Calculated properties

## methylated a-SiO2 representing SiOCH, with surface densities of 2.8 nm⁻² for Si-CH3 and 1.4 nm⁻² for OH, reaction O-H* + Ru(acac)3 → O-Ru(acac)2* + Hacac (Ru(acac)3 = tris(acetylacetonato)ruthenium) at a full inhibitor layer of (dimethylamino)trimethylsilane (bound by SiMe3(NMe2) + H* → SiC3H9* + C2H7N; 0.7 per nm²), surface cell area 1.45 nm²
HSE06-D3(BJ)//r2SCAN+rVV10 results
remark: not checked against measurements; an unconfirmed saddle; crowded by its periodic images; one patch of a glass that a learned potential made; the slab may have a lower form
activation barrier (from the adsorbed state): 1.86 eV

## fluorinated (0001)-oriented alpha-phase Al2O3, fluorine areal density 15.3×10¹⁴ cm⁻², ligand transfer F* + Al(CH3)3 → CH3* + AlF(CH3)2, which hands CH3 to a top Al atom (originally bonded to 3 O and 3 F), 1.37 nm² supercell
ωB97M-V//r2SCAN+rVV10 results
remark: r2SCAN+rVV10 missed its lab check on barriers; a surface atom is also pulled from its site
activation barrier (from the adsorbed state): 1.39 eV
transition-state energy (relative to the separated reactants): 0.96 eV
reverse barrier (from the adsorbed products): 0.72 eV

## amorphous Si3N4 with 4.3 NH2 and 4.3 NH per nm², reaction BuSH → SBu* + H* (by S-H scission, opening one of the surface's Si-N bonds; BuSH = butanethiol), 1.16 nm² cell
optB88-vdW//r2SCAN+rVV10 results
remark: r2SCAN+rVV10 missed its lab check on barriers; its edge-sharing tetrahedra may be unusually reactive; one patch of a glass that a learned potential made; the slab has a lower form
activation barrier (from the adsorbed state): 0.76 eV
transition-state energy (relative to the separated reactants): -0.11 eV

## amorphous Si2N2O surface terminated with 1.7 NH2, 3.4 OH and 3.4 NH groups per nm², reaction N-H* + SiCl4 → N-SiCl3* + HCl, surface cell area 1.18 nm²
ωB97M-V//r2SCAN+rVV10 results
remark: r2SCAN+rVV10 missed its lab check on barriers; its edge-sharing tetrahedra may be unusually reactive; one patch of a glass that a learned potential made; the slab has a lower form
activation barrier (from the adsorbed state): 0.69 eV
transition-state energy (relative to the separated reactants): 0.19 eV